At the B2GP-PLYP-D3(BJ)//ωB97X-D3(BJ) level, InH2Br → InH2 + Br (gas phase) (remark: not checked against measurements) shows a D_0 of 3.68 eV.